gas-phase oxygen transfer Rh(Me-amd)(CO)2 + N2O → RhO(Me-amd)(CO)2 + N2, Me-amd: N,N'-dimethylacetamidinate by r²SCAN-D4//ωB97X-D3(BJ) (remark: the same calculation in ωB97M-V missed its lab check on activation energies; part of the path wasn't followed, so the barrier may be higher; a far lower saddle may exist) → singlet TS enthalpy relative to isolated reactants (T = 298 K) 155.5 kJ mol⁻¹
the gas-phase protolysis MoOCl3 + (CH3)3CNH2 → MoO((CH3)3CNH)Cl2 + HCl by ωB97M-V//ωB97X-D3(BJ) (remark: this method missed its lab check on activation energies) → activation enthalpy at 298 K relative to the separated reactants on the doublet surface 17.3 kJ mol⁻¹
the gas-phase oxidative addition Ru(tmm)(CO)2 + H2S → RuH(tmm)(SH)(CO)2, tmm: trimethylenemethane by r²SCAN-D4//ωB97X-D3(BJ) (remark: the same calculation in ωB97M-V missed its lab check on activation energies) → transition-state enthalpy relative to the separated reactants at 298 K for the triplet pathway 87.9 kJ mol⁻¹
the gas-phase ligand exchange BHCl2 + SiH4 → BH2Cl + SiH3Cl by PBE0-D3(BJ)//ωB97X-D3(BJ) (remark: not checked against measurements) → singlet TS enthalpy relative to isolated reactants (T = 298 K) 68.7 kJ mol⁻¹
In(CH₃)₃ + CH₃SH → In(CH₃S)(CH₃)₂ + CH₄ (gas-phase protonolysis) by PW6B95-D3(BJ)//ωB97X-D3(BJ) (remark: the same calculation in ωB97M-V missed its lab check on activation energies) → singlet TS enthalpy relative to isolated reactants (T = 298 K) 35.2 kJ mol⁻¹
ligand-exchange pathway from SiF₄ + SiH₂Cl₂ to SiHF₃ + SiHCl₂F in the gas phase by r²SCAN-D4//ωB97X-D3(BJ) (remark: not checked against measurements) → singlet TS enthalpy relative to isolated reactants (T = 298 K) 159.8 kJ mol⁻¹
gas-phase protolysis MoHCp(CO)3 + N2H4 → MoH(NH2NH)(CO)3 + CpH by r²SCAN-D4//ωB97X-D3(BJ) (remark: the same calculation in ωB97M-V missed its lab check on activation energies; the saddle lies below the separated products) → singlet TS enthalpy relative to isolated reactants (T = 298 K) 92.7 kJ mol⁻¹
gas-phase abstraction Ti(CH3)2Cp2 + CH3 → Ti(CH2)(CH3)Cp2 + CH4 by r²SCAN-D4//ωB97X-D3(BJ) (remark: the same calculation in ωB97M-V missed its lab check on activation energies) → activation enthalpy at 298 K relative to the separated reactants on the doublet surface 21.8 kJ mol⁻¹
the gas-phase oxidative addition Rh(Me-amd)(CO)2 + GeH4 → RhH(Me-amd)(GeH3)(CO)2, Me-amd: N,N'-dimethylacetamidinate by PW6B95-D3(BJ)//ωB97X-D3(BJ) (remark: the same calculation in ωB97M-V missed its lab check on activation energies) → singlet TS enthalpy relative to isolated reactants (T = 298 K) 44.4 kJ mol⁻¹
the gas-phase ligand exchange WH2Cl3 + SiH4 → WH3Cl2 + SiH3Cl by ωB97M-V//ωB97X-D3(BJ) (remark: not checked against measurements; a structure keeps a stray imaginary mode; strong spin-orbit coupling is left out) → activation enthalpy at 298 K relative to the separated reactants on the doublet surface 53.1 kJ mol⁻¹
NiCl₂ + HBr → NiBrCl + HCl (gas-phase protonolysis) by PW6B95-D3(BJ)//ωB97X-D3(BJ) (remark: the same calculation in ωB97M-V missed its lab check on activation energies; the saddle lies below the separated products) → transition-state enthalpy relative to the separated reactants at 298 K for the triplet pathway -28.6 kJ mol⁻¹
gas-phase oxidative addition Ir(acac)(cod) + CH4 → IrH(acac)(CH3)(cod), acac: acetylacetonate, cod: 1,5-cyclooctadiene by r²SCAN-D4//ωB97X-D3(BJ) (remark: the same calculation in ωB97M-V missed its lab check on activation energies) → singlet TS enthalpy relative to isolated reactants (T = 298 K) 117.3 kJ mol⁻¹